vdW-DF2 gives the (10-10) surface plane of Ru3PtGa4 intermetallic (R-3m) (6.1 Å thick) (remark: doubtful: it includes the strain energy of another functional's geometry) a surface energy σ of 1.1 J m-2.
sX-LDA predicts that the Pb6S5Te (100) surface (C2/m) (10.4 Å thick) has a conduction band minimum below the vacuum level of 3.5 eV.
TM gives a neutral hafnium monovacancy in a sheet of hafnium zirconium titanium telluride (Hf2ZrTiTe8) (supercell of 36 atoms) an electron work function of 5.3 eV.
BEEF-vdW gives Fe2PtNi intermetallic (I4/mmm) a total magnetic moment per atom of 1.6 Bohr magnetons per atom.
r²SCAN+SOC predicts that the (100) surface of HfTi2N (Cmmm) (6.8 Å film) has an average DOS within approximately ±0.2 eV of the Fermi level of 1.008 states/eV per atom.
DFT (r2SCAN) gives chlorine on the sulfur site (site 3 of 4) in Cd5HgS4Te2 (P1) (1 out of 16) an energy of substitution of 0.2 eV.
BEEF-vdW gives Ga substituting for Sn in Ag6SnSb (P4/mmm) (1 in 4) (remark: doubtful: it includes the strain energy of another functional's geometry) an energy of substitution of 0.1 eV.
DFT (r2SCAN) gives arsenic on the tellurium site (site 1 of 3) in magnesium cadmium telluride (MgCd5Te6) (P-4m2) (1 out of 12) (remark: doubtful) a net magnetic moment of the simulation cell (spin only) of 0.408 μB and a largest local magnetic moment (spin contribution) of 0.133 μB.
hybrid DFT (HSE06) gives lithium on the copper site (next to 4 Al and 4 Cu) in D03 Cu3Al (4.17% Li substitution) an average DOS within approximately ±0.4 eV of the Fermi level of 0.229 states/eV per atom.
r²SCAN+D3(BJ) predicts that a nanosheet of Hf3TiS4Se4 (Pm) (1 ML) (remark: doubtful) has an average electron effective mass of 0.51 mₑ.
HISS predicts that the (110) surface plane of Ta5WMo4 intermetallic (P4/mmm) (9.0 Å thick) has a theoretical VBM–CBM gap of 0.0 eV.
hybrid DFT (HSE06) gives the (11-20) surface of TlCdSbBr6 (P312) (10.7 Å film) a theoretical VBM–CBM gap of 3.7 eV.
DFT (PBEsol) gives the (10-10) surface plane of scandium gallium germanide (Sc3Ga4Ge2) (P-62m) (11.9 Å thick) an average DOS within approximately ±0.2 eV of the Fermi level of 0.559 states/eV per atom.
mBEEF gives zirconium on the titanium site (site 2 of 2) in Ti4GaC2Se (P-6m2) (1 out of 16) (remark: doubtful: it includes the strain energy of another functional's geometry) an energy of substitution of 0.0 eV.
HSE06+D3(BJ) predicts that tantalum on the rhenium site in niobium tungsten rhenium selenide (Nb2WReSe8) (Pmm2) (1 out of 4) has an average DOS within approximately ±0.4 eV of the Fermi level of 0.169 states/eV per atom and a largest local magnetic moment (spin contribution) of 0.549 μB.
LDA+U predicts that the UCuPO (100) surface (P4/nmm) (7.4 Å thick) has an average DOS within approximately ±0.2 eV of the Fermi level of 0.121 states/eV per atom, a spin polarization near EF of 57.88 % and a largest local magnetic moment (spin contribution) of 1.711 μB.